DFT results

We ran TASK on an O vacancy near the interface of SiO2 on the polar faces of Al0.25Ga0.75N (5.8 Å into the amorphous SiO2 from interface 2, the N face, (000-1), of Al0.25Ga0.75N against SiO2, at a site bonded to 2 Si) (remark: one site in one model; a metastable level in HSE06; a nearby site is lower; a lower state of another sort isn't counted; the same calculation in HSE06 missed its lab check) and found that its E_t − E_v (+1/0), Al0.25Ga0.75N is 0.86 eV.
We ran DFT-HSE06 on nitrogen vacancy (V_N) in the vicinity of the Al2O3/Al0.25Ga0.75N(0001) interface (1.5 Å into the Al0.25Ga0.75N from interface 1, the Ga face, (0001), of Al0.25Ga0.75N against Al2O3) (remark: one site in one model; a metastable level; this method missed its lab check) and found that its E_t − E_v (0/-1), Al0.25Ga0.75N is 3.33 eV.
We ran DFT-HSE06 on an N vacancy with added 2 F near the interface of Si3N4 on the polar faces of Al0.25Ga0.75N (1.4 Å into the Al0.25Ga0.75N from interface 1, the metal face, (0001), of Al0.25Ga0.75N against Si3N4) (remark: one site in one model; a metastable level; this method missed its lab check) and found that its E_t − E_v (+1/0), Al0.25Ga0.75N is 3.54 eV and its E_t − E_v (0/-1), Al0.25Ga0.75N is 2.72 eV.